Computed values

SCAN+rVV10 gives monoclinic La3NTeSe (010) [P21/m] (6.3 Å film) (remark: doubtful: it includes the strain energy of another functional's geometry) a surface energy of 0.95 J/m². DFT-r2SCAN predicts that a neutral vacant tin site (VSn) in rhombohedral WSn3S4Se4 [R3m] (48-atom cell) has a mean outward shift of the defect site's first shell of neighbours of 0.077 Å and a largest shift of a host atom of 0.319 Å.